At the HSE06+D3(BJ) level, trigonal Ga5Al3Se5S3 in No. 156 (at p = 6 GPa) shows a calculated E_g^dir of 2.537 eV. According to HSE12s, AgZn5 in F-43m (remark: doubtful) has an energy per atom referenced to the P-62m structure of 60.11 meV atom⁻¹. At the HSE12 level, trigonal SrMgNi2Si2 in No. 164 (using the SrMgPt2Si2 cell parameters) shows a calculated E_g of 0.00 eV. At the BEEF-vdW level, PbGd2NiO5 in Immm shows a near-Fermi-level density of states (DOS, window half-width ≈ 0.2 eV) of 0.093 states/eV per atom, an electron spin polarization in an energy window around E_F of 35.71 % and a highest spin magnetic moment among all atomic sites of 6.758 Bohr magnetons. According to MACE-MPA-0 (machine-learned potential), trigonal Ir5Ni2Ge4 in No. 156 (remark: without LO-TO splitting) has a highest-frequency Γ mode without LO–TO splitting of 250 cm⁻¹. At the SevenNet-0 (machine-learned potential) level, tetragonal NbNi2Fe in No. 123 shows a lowest zone-center optical phonon frequency (negative if imaginary) of 106.2 cm⁻¹. According to SevenNet-l3i5 (machine-learned potential), monoclinic NbMoRu2Co2 in No. 8 ((001) in-plane biaxial strain of -1%) has an average volume per atom of 13.6 Å³/atom. At the M06 level, monoclinic ZrPtSSe3 in No. 8 shows a calculated E_g^dir of 2.659 eV and a median photon energy of the optical transitions of 5.004 eV. At the r2SCAN level, cubic Ca6Zn2N in No. 225 shows a mass density of 2.593 g cm⁻³, a mean NN distance of 2.635 angstrom, a lattice parameter along the a axis of 9.956 angstrom and an average nearest-neighbor distance at the 12-coordinate Zn site of 3.522 angstrom. At the PBEsol level, tetragonal Mn5PtNi2 in No. 139 (remark: doubtful) shows a net spin moment of 0.77 μB/atom. At the rVV10 level, triclinic Au2ClF3 in No. 2 (remark: doubtful) shows an effective mass of electrons of 1.00 mₑ. At the LDA level, monoclinic Mg2Mn2S3Te in No. 8 (↑↑↓) shows a highest spin magnetic moment among all atomic sites of 4.365 Bohr magnetons and a relative total energy (ferromagnetic start = 0) of -244.0 meV per Mn atom. According to PET-OMAD-S (machine-learned potential), hexagonal HfBi in No. 194 has an elastic modulus C44 of 76.88 GPa and a VRH Poisson's ratio of 0.358. According to r2SCAN, AuInGeS4 in I-4 has an effective mass of electrons of 0.20 mₑ. According to HSE06, tetragonal TaIr2Al5 in No. 139 (using the TaCo2Al5 cell parameters) has an elastic modulus C33 of 380.3 GPa, an elastic modulus C44 of 157.2 GPa, a VRH Poisson's ratio of 0.255, a longitudinal wave velocity of the polycrystalline aggregate of 6.548 km/s, a transverse sound velocity v_t of the polycrystalline aggregate of 3.753 km/s and a θ_D^el of 522.3 K. At the r2SCAN+D3(BJ) level, tetragonal CClN in No. 107 (at p = 3 GPa) (remark: doubtful: two programs disagree under rVV10) shows an effective mass of electrons of 1.10 mₑ.